According to r²SCAN, Hf2Co3InSn (No. 160) has a K0 of 130 GPa.
According to r²SCAN, Nb3CN (No. 70) has an E_f of -0.85 eV/atom.
According to r²SCAN, CoRuB2 (Pmn21) has a mass density of 8.70 g/cm3, an E_compound − E_competing phases of 123 meV/atom, a cohesive energy per atom of 6.05 eV/atom and an electronic density of states at the Fermi level N(EF) of 0.56 per eV per atom.
According to r²SCAN, CsLiCu2Se3 (No. 131) has a cell volume per atom of 23.5 Å^3/atom.
According to r2SCAN+U, Pb5Ti5O14 (No. 1) has a cell volume per atom of 14.0 Å^3/atom.
According to r²SCAN, chalcopyrite CdGeP2 has a calculated minimum direct band gap of 1.25 eV. Experiment gives it a band gap of 1.8 eV (chalcopyrite, 298 K).
At the r²SCAN level, Y2ScAlN(001) surface (No. 123) shows an E_surf of 1.42 J/m².
According to GGA-PBEsol, the (011) surface of Li2Zn2InGa5As8 (Pmm2) has an E_surf of 0.69 J/m².
According to perturbation theory (r2SCAN), ordered Sn0.5Ge0.5Te (No. 160) has an electronic relative permittivity εel provided to AMSET of 21.2.
According to r2SCANh, CdSn3GeTe4Se (No. 156) has a calculated band gap of 0.82 eV.
According to r²SCAN, LaSnBi(021) surface (No. 63) has an electron work function of 4.29 eV.
At the r²SCAN level, ordered AgIn0.5Ga0.5Te1.5Se0.5 (No. 1) shows a calculated band gap of 0.63 eV.
At the r2SCAN+rVV10 level, Rb2PbGe (C2) shows a shear modulus of 6 GPa and a Young's modulus (Y) of 17 GPa.
According to HSE, ordered ZnSb0.5As0.5 (No. 19) has a calculated band gap of 0.58 eV.
According to HSEsol, Ag3Sn3Ge2Sb6 (I-43m) has a calculated band gap of 1.02 eV.
At the r²SCAN level, Dy2Pt2Pb (P4/mbm) shows a cell volume per atom of 22.2 Å^3/atom.